hybrid DFT (HSE06) run on Ta3ZrC4 (Pmmm) finished: density of states within about 0.4 eV of the Fermi level = 0.277 states/eV per atom